Computed values

Crystal; Space group; Case; Theory; Remark; Result
wurtzite AlN; P63mc; interstitial N next to interstitial N, charge +2, Cs symmetry, local vibrational mode: the 2nd highest of 4, shared by the defect's N and N; r2SCAN meta-GGA; -; "mode kinetic energy fraction on one of the two defect N atoms 0.56; fraction of the mode's kinetic energy on the other of the two defect N atoms 0.23; mode kinetic energy fraction on N at 1.34 Å from the defect's N 0.17; mode kinetic energy fraction on N at 1.37 Å from the defect's N 0.03; tilt of the oscillation direction away from the c-axis for one of the two N atoms of the defect complex 89 °"
cuprite dicopper oxide; -; Cl(O)–N(O), charge 0, Cs symmetry, local vibrational mode: the 2nd highest of 2 found about its light atoms; r2SCAN meta-GGA; "the structure may be metastable in r2SCAN; may lie within the host's longitudinal optical band"; "KE(defect N)/KE(mode) 0.77; squared amplitude of the normalised mass-weighted eigenvector on a Cu atom 1.85 Å from the defect N, larger of 2 such values 0.07; kinetic energy fraction of the mode localized on the smaller contributor of the 2 Cu neighbors at 1.85 Å from the defect N 0.07; displacement angle θ relative to ⟨110⟩ (defect N) 1 °"
HZO; Pc, monoclinic; Sc(Hf)–Si(Hf), polar orthorhombic phase, Hf and Zr in alternate (001) planes, charge -1, C1 symmetry, local vibrational mode: the 3rd highest of 3; r2SCAN meta-GGA; "the structure may be metastable in r2SCAN; may lie within the host's longitudinal optical band"; "KE(defect Si)/KE(mode) 0.36; fractional contribution to the kinetic energy of the mode from one oxygen atom located 1.68 Å from the defect silicon 0.20; fractional contribution to the kinetic energy of the mode from one oxygen atom located 1.69 Å from the defect silicon 0.16; fractional contribution to the kinetic energy of the mode from one oxygen atom located 1.67 Å from the defect silicon 0.07; fractional contribution to the kinetic energy of the mode from one oxygen atom located 1.65 Å from the defect silicon 0.02"
wurtzite GaN; P63mc; B on Ga's site next to interstitial Be, charge +2, Cs symmetry, local vibrational mode: the highest of 13, mainly a stretch of N-B; r2SCAN meta-GGA; -; "KE(defect B)/KE(mode) 0.67; fractional contribution to the kinetic energy of the mode from one nitrogen atom located 1.46 Å from the defect boron 0.23; KE(defect Be)/KE(mode) 0.07; angle between the c axis and the displacement of the defect B atom 5 °"
2H-molybdenum(IV) sulfide; P6_3/mmc, hexagonal; Cl(S)–H(i), 2H polytype, at the measured lattice, charge -1, Cs symmetry, local vibrational mode: the 3rd highest of 4; r2SCAN meta-GGA; -; "KE(defect H)/KE(mode) 0.97; angle between the c axis and the displacement of the defect H atom 85 °"
carbon; Fd-3m, cubic; Ge(C)–N(C), charge -1, Cs symmetry, local vibrational mode: the only one; r2SCAN meta-GGA; -; "KE(defect N)/KE(mode) 0.50; kinetic energy distribution (KED) fraction for one carbon atom 1.37 Å from the defect's nitrogen 0.24; kinetic energy distribution (KED) fraction for one carbon atom 1.38 Å from the defect's nitrogen 0.22; displacement angle θ relative to ⟨110⟩ (defect N) 2 °"
zinc-blende ZnSe; F-43m; Li on Zn's site next to Li on Zn's site, charge 0, Cs symmetry, local vibrational mode: the 4th highest of 4, mainly a stretch of Se-Li; r2SCAN meta-GGA; -; "E_kin(atom)/E_kin(mode) for the defect Li farther from its nearest Se 0.94; kinetic energy distribution (KED) fraction for one selenium atom 2.45 Å from the defect's lithium 0.04; θ from ⟨111⟩ of the displacement of the defect's Li more distant from its nearest Se 23 °"
zinc-blende indium(III) phosphide; -; O(P)–P(In), charge +1, C3v symmetry, local vibrational mode: the 7th highest of 7 found about its light atoms, 2-fold degenerate, in a phonon gap; r2SCAN meta-GGA; further local modes may be missing; fractional contribution of a nearby indium atom to the kinetic energy of the mode (3rd highest of 3 such contributions) 0.04
monoclinic HfO2; P21/c; Si on Hf's site next to Ti on Hf's site, charge -1, C1 symmetry, local vibrational mode: the highest of 3, mainly a stretch of O-Si; r2SCAN meta-GGA; -; "fractional contribution to the kinetic energy of the mode from one oxygen atom located 1.64 Å from the defect silicon 0.47; KE(defect Si)/KE(mode) 0.33; fractional contribution to the kinetic energy of the mode from one oxygen atom located 1.66 Å from the defect silicon 0.10"
diamond-cubic germanium; Fd-3m, cubic; S(Ge)–F(i), at the measured lattice, charge +1, C3v symmetry, local vibrational mode: the only one, mainly a stretch of Ge-F; r2SCAN meta-GGA; the cell may be too small; "KE(defect F)/KE(mode) 0.87; kinetic energy distribution (KED) fraction for one germanium atom 1.89 Å from the defect's fluorine 0.12; displacement angle θ relative to ⟨111⟩ (defect F) 0 °"
sphalerite (zinc(II) sulfide); -; P(S) center, charge +3, C1 symmetry, local vibrational mode: the 3rd highest of 4 found about its light atoms, mostly of atoms other than the defect's P, in a phonon gap; r2SCAN meta-GGA; "the defect has a further local mode, which wasn't calculated; the cell may be too small"; "fractional contribution to the kinetic energy of the mode from one sulfur atom located 2.19 Å from the defect phosphorus 0.40; fractional contribution to the kinetic energy of the mode from one sulfur atom located 2.17 Å from the defect phosphorus 0.13; KE(defect P)/KE(mode) 0.07; modal KE fraction (nearby Zn, higher value of 2) 0.06; mode kinetic energy fraction on the smaller contributor of 2 nearby Zn atoms 0.04"
ZnTe; F-43m; Cl on Te's site next to P on Te's site, charge 0, Cs symmetry, local vibrational mode: the 4th highest of 9, mostly of atoms other than the defect's P and Cl; r2SCAN meta-GGA; may lie within the host's longitudinal optical band; "kinetic energy distribution (KED) fraction for one zinc atom 2.28 Å from the defect's phosphorus 0.21; squared amplitude of the normalised mass-weighted eigenvector on a Zn atom 2.33 Å from the defect P, larger of 2 such values 0.21; kinetic energy fraction of the mode localized on the smaller contributor of the 2 Zn neighbors at 2.33 Å from the defect P 0.21; kinetic energy distribution (KED) fraction for one zinc atom 2.34 Å from the defect's phosphorus 0.16"